an O vacancy with added 2 F near the interface of amorphous HfO2 on amorphous In3GaZn2O8, 0.5 Å into the amorphous In3GaZn2O8 from interface 2 / r²SCAN (remark: one site in one model; the defect moves or rebonds away from this site; a lower structure may be missing; not checked against measurements) / Eb relative to 2 free F atoms (positive if bound), EF at the VBM of a-In3GaZn2O8 6.10 eV / energy released on binding 2 free F atoms, for EF at mid-gap of amorphous In3GaZn2O8 7.28 eV / Eb relative to 2 free F atoms (positive if bound), EF at the CBM of a-In3GaZn2O8 8.47 eV
complex of one oxygen vacancy and 2 fluorine atoms near the a-SiO2/a-InGaZnO4 interface, within non-crystalline InGaZnO4, 3.1 Å from interface no. 2 / r²SCAN (remark: one site in one model; a lower structure may be missing; not checked against measurements) / Eb relative to 2 free F atoms (positive if bound), EF at the VBM of a-InGaZnO4 6.84 eV / energy released on binding 2 free F atoms, for EF at mid-gap of amorphous InGaZnO4 8.35 eV
complex of one oxygen vacancy and 2 fluorine atoms near the a-Al2O3/a-SiO2 interface, within non-crystalline Al2O3, 0.6 Å from interface no. 1 / HISS (remark: one site in one model; a lower structure may be missing; not checked against measurements) / Eb relative to 2 free F atoms (positive if bound), EF at the VBM of a-Al2O3 3.94 eV / energy released on binding 2 free F atoms, for EF at mid-gap of amorphous Al2O3 10.45 eV
complex of one oxygen vacancy and 2 fluorine atoms near the a-HfO2/a-InGa3Zn2O8 interface, within non-crystalline InGa3Zn2O8, 6.3 Å from interface no. 1 / HSE (remark: one site in one model; not checked against measurements) / total energy gain from adding 2 free F atoms, charge state 0 throughout 8.52 eV / Eb relative to 2 free F atoms (positive if bound), EF at the CBM of a-InGa3Zn2O8 8.52 eV